Calculated properties

Formula & Symmetry & Case & Theory & Result \\
\hline
tetragonal Ca2Ir2O7 & I41/amd & point defect N_O (next to 2 Ir), site fraction 1/28 & GGA-PBEsol & density of electronic states g(E) within roughly 0.4 eV on either side of the Fermi level 0.598 states/eV per atom \\
tetragonal RhNiZn2 & P4/mmm & neutral point defect Zn_Rh, 32-atom host supercell & r²SCAN+rVV10 & density of electronic states g(E) within roughly 0.4 eV on either side of the Fermi level 0.308 states/eV per atom \\
AuAg2S2 & I4/mmm & N substituting for S, 1 in 10 & DFT-LDA & density of electronic states g(E) within roughly 0.4 eV on either side of the Fermi level 0.261 states/eV per atom \\
Sr6ZnBi2 & P31m & - & optB88-vdW & density of electronic states g(E) within roughly 0.4 eV on either side of the Fermi level 0.758 states/eV per atom \\
orthorhombic Y4CoNi2Ga & Pmm2 & - & HSEsol & density of electronic states g(E) within roughly 0.4 eV on either side of the Fermi level 0.564 states/eV per atom \\
cubic Ti6Ga2C & Fm-3m & - & GGA-PBEsol & density of electronic states g(E) within roughly 0.4 eV on either side of the Fermi level 1.075 states/eV per atom; spin polarization near EF -2.49 %; largest on-site spin moment 0.156 μ_B \\
monoclinic PdCoSb4 & P21/c & - & GAM & density of electronic states g(E) within roughly 0.4 eV on either side of the Fermi level 0.530 states/eV per atom \\
monoclinic SnReS4 & Cm & - & rVV10 & density of electronic states g(E) within roughly 0.4 eV on either side of the Fermi level 0.340 states/eV per atom; shear modulus (VRH average) 21.06 GPa; aggregate Young's modulus Y (VRH) 55.27 GPa; Poisson's ratio from the Hill-averaged bulk and shear moduli 0.312 \\